Computed values

When HNMe2 adsorbed on TiN(111), with a full layer of NH in the places of the next N (molecular adsorption, coverage 1.08 nm⁻²) is calculated with r²SCAN+rVV10 (remark: not checked against measurements; an idealized termination), the electronic adsorption energy ΔE_ads, exothermic negative is -0.43 eV.
We ran r²SCAN+rVV10 on AlEt3 adsorbed on α-cristobalite SiO2(101) with 2.4 OSiMe3 and 2.4 OH per nm² (coverage 0.61 per nm², intact) (remark: not checked against measurements; distant slab atoms move, so it may depend on the cell's size; one of several forms of this termination; counts from the monomer, though the vapour can be largely dimers) and found that its electronic adsorption energy ΔE_ads, exothermic negative is -1.06 eV.
We ran rev-vdW-DF2//r²SCAN+rVV10 on Sn(NMe2)4 adsorbed on β-Si3N4(0001) with 6.0 OH and 6.0 NH per nm² (coverage 0.67 per nm², intact) (remark: not checked against measurements; the surface is metastable, as it has a lower form) and found that its electronic adsorption energy ΔE_ads, exothermic negative is -1.18 eV.
When tBuNH2 adsorbed on bare anatase TiO2(101) (molecular adsorption, coverage 0.86 nm⁻²) is calculated with HSE06-D3//r²SCAN+rVV10, the electronic adsorption energy ΔE_ads, exothermic negative is -1.63 eV.
We ran ωB97M-V//r²SCAN+rVV10 on NH₃ on the unhydroxylated, clean rutile SnO₂(110) slab (molecular adsorption, coverage 0.78 nm⁻²) (remark: depends on the slab's thickness) and found that its electronic adsorption energy ΔE_ads, exothermic negative is -2.01 eV.
When SiF₄ on an initially clean (111) surface of Cu₂O (molecular adsorption, coverage 0.81 nm⁻²) is calculated with HSE06-D3//r²SCAN+rVV10 (remark: not checked against measurements; distant slab atoms move, so it may depend on the cell's size; the surface is metastable, as it has a lower form), the electronic adsorption energy ΔE_ads, exothermic negative is -1.08 eV.
When 1,3-dimethylimidazol-2-ylidene adsorbed on Ru(0001), with a quarter layer of O in hcp hollows (2×2) (coverage 0.99 per nm², intact) is calculated with rev-vdW-DF2 (remark: not checked against measurements; a bond of the surface opens), the electronic adsorption energy ΔE_ads, exothermic negative is -2.52 eV.
When HfCl₄ adsorbate on Ge(111) with a complete Ge–Cl termination layer (molecular adsorption, coverage 0.80 nm⁻²) is calculated with HSE06-D3//r²SCAN+rVV10 (remark: not checked against measurements), the electronic adsorption energy ΔE_ads, exothermic negative is -0.43 eV.
We ran CCSD(T)-corrected RPA+rSE//r²SCAN+rVV10 on TiCl₄ on an unsupported h-BN monolayer (molecular adsorption, coverage 0.74 nm⁻²) (remark: not checked against measurements) and found that its electronic adsorption energy ΔE_ads, exothermic negative is -0.38 eV.
When atomic Cl adsorbed on fluorinated bixbyite In2O3(111), with 10.1 F per nm² (surface concentration 0.56E14 cm-2) is calculated with HSE06-D3//r²SCAN+rVV10 (remark: not checked against measurements; distant slab atoms move, so it may depend on the cell's size; one of several forms of this termination), the electronic adsorption energy ΔE_ads, exothermic negative is -0.50 eV and the adsorption energy relative to ½ Cl₂ is 0.81 eV.
We ran HSE06-D3//r²SCAN+rVV10 on Cr(CO)6 adsorbed on bare α-Al2O3(0001) (coverage 0.73 per nm², intact) (remark: not checked against measurements) and found that its electronic adsorption energy ΔE_ads, exothermic negative is -1.34 eV.
We ran RPBE-D3//r²SCAN+rVV10 on benzene adsorbed on hydroxylated monoclinic ZrO2(-111), with 4.5 bridging OH per nm² (molecular adsorption, coverage 0.75 nm⁻²) (remark: not checked against measurements) and found that its electronic adsorption energy ΔE_ads, exothermic negative is -0.74 eV.
When aniline adsorbed on a free monolayer of MoS2 (molecular adsorption, coverage 0.72 nm⁻²) is calculated with HSE06-D3//r²SCAN+rVV10 (remark: not checked against measurements), the electronic adsorption energy ΔE_ads, exothermic negative is -0.85 eV.
We ran ωB97M-V//r²SCAN+rVV10 on NH₃ on the chlorinated monoclinic HfO₂ (1̄11) surface (Cl: 2.3 terminal, 6.9 bridging per nm²) (molecular adsorption, coverage 0.76 nm⁻²) (remark: not checked against measurements) and found that its electronic adsorption energy ΔE_ads, exothermic negative is -0.68 eV.
We ran r²SCAN+rVV10 on adsorbed Cl₂ on hydroxylated bixbyite-type Y₂O₃(111), 3.1 bridging OH/nm² (molecular adsorption, coverage 0.52 nm⁻²) (remark: not checked against measurements; partly dissociated, with a bond stretched by over 18%) and found that its electronic adsorption energy ΔE_ads, exothermic negative is -1.36 eV.
We ran optB88-vdW//rev-vdW-DF2 on AlCpI2 adsorbed on Al/Co-terminated CoAl(110) (remark: the same calculation in rev-vdW-DF2 missed its lab check; a bond is so stretched that an adsorbate may be little more than its pieces; close to its periodic image, so may depend on the cell's size) and found that its adsorbate binding energy (negative = attractive) is -3.92 eV and its ΔE_form (ref. Al(s), CH₄(g), HI(g), H₂(g)) is -0.24 eV.
When SiI₂/t-MoSi₂(112) (Si-terminated) is calculated with optB88-vdW//rev-vdW-DF2 (remark: the same calculation in rev-vdW-DF2 missed its lab check; a pose with a barely broken bond is lower; some starts fell apart, so it may be short-lived), the adsorbate binding energy (negative = attractive) is -2.37 eV and the ΔE_f (vs. HI(g), SiH₄(g), H₂(g)) is -2.49 eV.
We ran rev-vdW-DF2 on MoCp(CO)2(NO) adsorbed on Mo(110) precovered with 11.4 O per nm² (cell cross-section 1.75 nm^2) (remark: this method missed its lab check on clean surfaces; the layer rearranges into a higher form than its reference, and a lower one may exist; the layer has a lower arrangement that the search missed) and found that its adsorbate binding energy (negative = attractive) is -3.02 eV.
When adsorbed CH₃NC(CH₃)NCH₂ on Al₃Sc(111) (mixed Al/Sc termination, N precoverage 12.1 nm⁻²) (cell cross-section 1.16 nm^2) is calculated with optB88-vdW//rev-vdW-DF2 (remark: the same calculation in rev-vdW-DF2 missed its lab check on clean surfaces; the surface itself rearranges; the layer has a lower arrangement that the search missed; may include a further rebuilding of the surface), the adsorbate binding energy (negative = attractive) is -4.56 eV and the adsorption energy penalty vs. the clean surface (positive = weaker binding) is -1.43 eV.
We ran ωB97M-V//r²SCAN+rVV10 on acetone adsorbed on bare monoclinic WO3(001) (molecular adsorption, coverage 0.92 nm⁻²) and found that its electronic adsorption energy ΔE_ads, exothermic negative is -1.38 eV.
When Si/Ti-terminated Ti₅Si₃(0001) with adsorbed SiClF₃ is calculated with rev-vdW-DF2 (remark: this method missed its lab check; the program warned about an electronic state; some starts fell apart, so it may be short-lived), the adsorbate binding energy (negative = attractive) is -1.85 eV and the ΔE_f [HF(g)/SiH₄(g)/HCl(g)/H₂(g) reference] is -6.49 eV.
We ran RPBE-D3//r²SCAN+rVV10 on SiH2(NHtBu)2 adsorbed on fluorinated wurtzite ZnO(10-10), with 11.9 F per nm² (coverage 0.50 per nm², intact) (remark: not checked against measurements; the surface is metastable, as it has a lower form; a bond of the surface opens) and found that its electronic adsorption energy ΔE_ads, exothermic negative is -1.41 eV.
We ran HSE06-D3//r²SCAN+rVV10 on HfCl₄ adsorbed on Si(100)-(2×1) with one OH and one H per dimer, all OH on the same side of the row (molecular adsorption, coverage 0.85 nm⁻²) (remark: not checked against measurements) and found that its electronic adsorption energy ΔE_ads, exothermic negative is -1.36 eV.
We ran r²SCAN+rVV10 on HfCl₄ on an initially clean (110) surface of IrO₂ (molecular adsorption, coverage 0.83 nm⁻²) (remark: this method missed its lab check; partly dissociated, with a bond stretched by over 18%; the thin slab distorts; at best metastable, as a reacted form is lower in r2SCAN+rVV10) and found that its electronic adsorption energy ΔE_ads, exothermic negative is -4.52 eV.
When SiMe3(NMe2) adsorbed on a free monolayer of WSe2 (molecular adsorption, coverage 0.66 nm⁻²) is calculated with ωB97M-V//r²SCAN+rVV10 (remark: not checked against measurements), the electronic adsorption energy ΔE_ads, exothermic negative is -0.66 eV.
We ran rev-vdW-DF2 on CH4 adsorbed on W(110), with half a layer of O in threefold hollows (2×1) (coverage 0.88 per nm², intact) (remark: not checked against measurements) and found that its electronic adsorption energy ΔE_ads, exothermic negative is -0.15 eV.
When Ti(OiPr)4 adsorbed on bare cubic TaN(100), distorted (molecular adsorption, coverage 0.65 nm⁻²) is calculated with vdW-DF2 (remark: the same calculation in r2SCAN+rVV10 missed its lab check; the clean slab has a lower form in this method; the thin slab distorts; the surface is metastable, as it has a lower form), the electronic adsorption energy ΔE_ads, exothermic negative is -3.70 eV.
When Al(EtCp) adsorbed on Al/Ir-terminated IrAl(110) is calculated with RPBE//rev-vdW-DF2 (remark: the same calculation in rev-vdW-DF2 missed its lab check), the adsorbate binding energy (negative = attractive) is -2.62 eV and the formation energy w.r.t. Al(s) + CH₄(g) + H₂(g) is 6.09 eV.
When Zr(NMe2)4 adsorbed on bare β-Ga2O3(010) (molecular adsorption, coverage 0.73 nm⁻²) is calculated with ωB97M-V//r²SCAN+rVV10 (remark: not checked against measurements; partly dissociated, with a bond stretched by over 18%; the surface is metastable, as it has a lower form; a bond of the surface opens), the electronic adsorption energy ΔE_ads, exothermic negative is -5.99 eV.
When SiH3(NMe2) adsorbed on 4H-SiC(0001), with one OH on each top Si atom (molecular adsorption, coverage 1.02 nm⁻²) is calculated with HSE06-D3//r²SCAN+rVV10 (remark: not checked against measurements; an idealized termination), the electronic adsorption energy ΔE_ads, exothermic negative is -0.54 eV.
When AlMe3 adsorbed on GaN(0001), with three Cl for every four top Ga atoms (molecular adsorption, coverage 0.95 nm⁻²) is calculated with rev-vdW-DF2//r²SCAN+rVV10 (remark: not checked against measurements; the slab has an unscreened polarization field; counts from the monomer, though the vapour can be largely dimers; at best metastable, as a reacted form is lower in r2SCAN+rVV10; a bond of the surface opens), the electronic adsorption energy ΔE_ads, exothermic negative is -0.66 eV.
When Al(CH₃)₂Br adspecies on the Al termination of Al₃Ti(110) is calculated with r²SCAN+rVV10//rev-vdW-DF2 (remark: the same calculation in rev-vdW-DF2 missed its lab check; an adsorbate has partly split; some starts fell apart, so it may be short-lived), the adsorbate binding energy (negative = attractive) is -1.22 eV and the ΔE_form (ref. Al(s), HBr(g), CH₄(g), H₂(g)) is -1.00 eV.